We ran DFT (r2SCAN) on the NbOI2-type NbOBr2 monolayer (+2% strain along the metal-oxygen chains with the halogen-bridged axis fixed, relaxed starting from the polar phase) (remark: not checked against measurements) and found that its 2D stress along the metal-oxygen chain axis (positive if tensile) is 1.74 N/m and its 2D stress along the halogen-bridged axis (positive if tensile) is 0.11 N/m.